First-principles data

Crystal & Symmetry & System & Theory & Remark & Result \\
\hline
interstitial N at the Σ5 (310)[001] symmetric tilt grain boundary in IrAl with the CsCl structure & - & one impurity atom per 0.85 nm² & RPBE & not checked against measurements & Rice-Wang change in work of separation per solute atom, solute left in its as-cleaved position (negative if embrittling) 0.08 eV \\
low-density amorphous structure of InGaZnO$_{4}$ at 5.24 grams per cubic centimetre & - & In atom (bonded to 4 O; 3.59 Å from the defect) at an O vacancy holding one H (charge -1; as H on metal; the missing O was bonded to 2 In, 1 Ga and 1 Zn; nearest metals Zn at 1.8 Å, Ga at 1.9 Å, In at 2.0 Å, In at 2.6 Å and In at 3.8 Å) & r²SCAN & such values missed their lab check, which had only other elements; a learned potential made the glass; it may ionize in a larger cell; metals trap two of the electrons, and in HSE06 such forms are almost never as stable as charge +1 & C_Q(¹¹⁵In) 278 MHz; asymmetry parameter of the nuclear quadrupole interaction 0.53 \\
4H-SiC & - & point defect Ni$_{\mathrm{i}}$, 4H polytype, charge +1, spin 1/2, about Cs symmetry, nucleus: Si with 4 C at 1.85 to 2.00 Å and 1 Ni at 2.26 Å, 2.26 Å from the atom with the most spin & DD-PBE0 on HSE06 geometries & the isotropic part lacks core polarization & isotropic hyperfine constant a(²⁹Si) 0.34 MHz; ²⁹Si dipolar hyperfine coupling T (A∥ = a$_{iso}$ + 2T) -5.61 MHz \\
amorphous In$_{2}$O$_{3}$ (a-In$_{2}$O$_{3}$) & - & O atom (neighbours In at 2.09 Å (which has 5 O), In at 2.18 Å (5 O), In at 2.29 Å (5 O), In at 2.45 Å (7 O); 2.47 Å from the defect) at an O vacancy holding one H (charge +1; as H on metal; the missing O was bonded to 3 In; nearest metals In at 1.6 Å, In at 2.2 Å, In at 2.4 Å, In at 3.1 Å and In at 3.8 Å) & LAK on r2SCAN geometries & such values missed their lab check; a learned potential made the glass; includes a lasting rearrangement of the glass & C_Q(¹⁷O) 2.86 MHz; asymmetry parameter of the nuclear quadrupole interaction 0.30 \\
O$_{2}$ adsorbed on the MeCp-precovered Ir(111) surface (1.2 MeCp/nm²) & - & surface cell area 1.61 nm² & RPBE//rev-vdW-DF2 & the same calculation in rev-vdW-DF2 missed its lab check on clean surfaces; the clean surface's cell may differ in width & coverage-induced change in adsorption energy from the clean surface (positive if weaker) -0.06 eV \\
La-doped layered hexagonal GaN (16.7% of cation sites, layers held flat) & - & epitaxially strained to the (0001) plane of the wurtzite phase at 0% biaxial strain, single Ga$_{40}$La$_{8}$N$_{48}$ SQS & DFT-LDA & not checked against measurements & unit-cell dimension a 3.285 Å; lattice constant c 5.391 Å \\
Zr2Si & I4/mcm & Zr on Si's site & PBEsol + defect scattering theory & not checked against measurements & average residual resistivity per at.% over crystal directions, dilute limit 75.2 μΩ cm per at.% \\
the aqueous conversion of [Zr(C2H3O2)2(OH)2(H2O)] (distorted pentagonal bipyramidal, singlet, ligand bound by 4 carboxyl O) to [Zr(C2H3O2)2(OH)2(H2O)2] (octahedral, singlet, ligand bound by 2 carboxyl O) & - & balanced by liquid water; ligand, in any protonation state: acetate & r2SCAN-D4/SMD//B3LYP-D4 with no outer waters & not checked against measurements & ΔG° at 25 °C 4.7 kJ/mol \\
polar orthorhombic (Pca21) HfO$_{2}$ with Ce on 12.5% of the cation sites & - & stress-free, one Hf$_{28}$Ce$_{4}$O$_{64}$ SQS, homogeneous ferroelectric reversal, oxygen shifting across the cation planes via the Pbcm phase & DFT-LDA & not checked against measurements & energy barrier to polarisation reversal, ΔE$_{b}$ 161.7 meV per formula unit; energy of the switched state relative to the initial state, with the dopant sites unchanged -0.3 meV per formula unit; ferroelectric polarization P$_{s}$ along c, half of the total reversal 2P_s 71.6 μC/cm2 \\
reaction RhCp(CO)2* → RhCp(CO)* + CO* on Rh(111) & - & - & rev-vdW-DF2 & this method puts whole depositions too far uphill & reaction energy E$_{rxn}$, non-interacting separate adsorbates -0.60 eV \\
reaction RuCp2* + H* → Ru(Cp)* + CpH* on Ru/Si-terminated CsCl-type RuSi(110) & - & - & r2SCAN+rVV10//rev-vdW-DF2 & the same calculation in rev-vdW-DF2 missed its lab check; the path may rise further; only an estimate, as no saddle converged & activation barrier from reactants adsorbed at infinite separation 0.19 eV \\
gas-phase reaction MoCpH(CO)3 + NH3 → MoH(NH2)(CO)3 + CpH & - & - & transition-state theory on ωB97M-V//PBE0-D3(BJ) & not checked against measurements; the saddle lies below the separated products; the barrier from the reactants' complex may be much higher & base-10 logarithm of the per-molecule reaction rate in s⁻¹ at 200 °C and p(co-reactant) = 100 Pa -22.1; base-10 logarithm of the per-molecule reaction rate in s⁻¹ at 300 °C and p(co-reactant) = 100 Pa -17.9; base-10 logarithm of the per-molecule reaction rate in s⁻¹ at 400 °C and p(co-reactant) = 100 Pa -14.9 \\